First-principles data

r²SCAN+U predicts that Fe₄V₃O₁₂ in R3̄ has a calculated direct gap E_g^dir of 1.33 eV. r²SCAN+rVV10 predicts that marcasite-type RuP₂ in Pnnm has a calculated direct gap E_g^dir of 1.13 eV. When ZnTe (F-43m) is measured, the band gap is 2.28 eV (cubic, 300 K, direct) and the density is 5.72 g/cm³. HSE06+D3 gives ZnTe a calculated direct gap E_g^dir of 2.43 eV, a mass per unit volume of 5.81 g/cc and an E_compound − E_competing phases of -322 meV atom⁻¹. HSE predicts that Mg₅Si₂O₈F₂ in P2₁/c has a calculated direct gap E_g^dir of 7.02 eV.